According to transition-state theory on optB88-vdW//r2SCAN+rVV10, bis(ethylcyclopentadienyl)ruthenium adsorbed on a full inhibitor layer of acetylacetone (enol) (bound by Hacac → C5H7O2* + ½ H2; 2.7 per nm²), less one molecule per cell, on clean W(110) surface (1.48 nm² supercell) (remark: not checked against measurements; with estimated vibrations) has an Ea(molecular desorption, 250 °C) in the Arrhenius rate law of 1.60 eV, a common logarithm of k_des in s⁻¹ for the molecularly adsorbed species leaving intact at 150 °C of -0.4, a common logarithm of k_des in s⁻¹ for the molecularly adsorbed species leaving intact at 250 °C of 3.3 and a common logarithm of k_des in s⁻¹ for the molecularly adsorbed species leaving intact at 350 °C of 5.7.
At the DD-r2SCAN level, F diffusing interstitially in α-aluminum(III) oxide [R-3c, #167] (path: the lowest for long-range travel within one plane, charge +1) (remark: a rival form or path lies close; not checked against measurements) shows a ΔP_min, lowest principal value of the transition-state elastic dipole tensor less the orientational average of the ground-state one (P > 0 for expansion) of -8.2 eV, a middle principal value of the elastic dipole difference between the transition state and the orientational average of the ground state, positive for expansion of -6.4 eV and a largest principal value of the saddle-point elastic dipole tensor relative to the orientationally averaged ground-state dipole tensor (positive for lattice expansion) of 7.2 eV.
According to RPBE, the W vacancy on Si-terminated W5Si3-type W5Si3(110) (bulk-terminated surface) (remark: not checked against measurements; its lowest form is Si vacancy plus Si on W's site; uses lower magnetic states in which it wasn't relaxed; another, rearranged cut of this plane is lower) has an E_f^eff at 300 °C (relative to stoichiometric bulk) of 1.61 eV.
At the PBEsol on HSE06 geometries level, an O vacancy with added 2 H (charge +4; 0.3 Å into the amorphous InGaZn4O7 from the interface; nearest its centre are O at 0.6 Å, H at 1.5 Å and Zn at 1.8 Å) in a stack of amorphous InGaZn4O7 with an amorphous Al2O3 overlayer (remark: atoms' shifts narrowly missed their lab check; one small model of the interface; includes a wider rearrangement of the stack; atoms move off their sites; the passivant doesn't stay bonded at the defect) shows a defect-induced O 1s core-level binding energy shift (initial-state approximation, single atom at 3.3 Å from the defect centre, lower-valued of 2 groups there) of 0.65 eV, a defect-induced chemical shift of the oxygen 1s binding energy (initial state, one atom, higher-valued of 2 environments at 3.3 Å from the defect centre) of 1.35 eV, an average initial-state O 1s BE shift due to the defect for the 2 atoms in the lower-valued of 2 groups 3.7 Å from its center of 0.93 eV, a defect-induced chemical shift of the oxygen 1s binding energy (initial state, one atom, higher-valued of 2 environments at 3.7 Å from the defect centre) of 1.01 eV, a defect-induced initial-state In 3d core-level shift for one atom 3.9 Å from the defect center of 1.02 eV and a defect-induced initial-state O 1s core-level shift for one atom 4.0 Å from the defect center of 0.59 eV.